Computed values

| Formula | Symmetry | Theory | Result |
|---|---|---|---|
| TlGeClF6 | No. 1 | r2SCAN | hole effective mass at 16° from the a* axis 9.8 m₀; hole mass along an axis tilted 14° from [011] 22 m₀ |
| Tl2(SH)Cl | No. 11 | r²SCAN+rVV10 | hole mass along the b-axis 0.32 m₀; hole mass along an axis tilted 8° from [101] 0.53 m₀; hole mass along an axis tilted 9° from [10−1] 1.7 m₀ |